1. LaY4GaSe4 (Cm): N12 (remark: doubtful: it includes the strain energy of another functional's geometry) formation energy referenced to the I4/m phases of La5GaSe4 and Y5GaSe4 13.22 meV per atom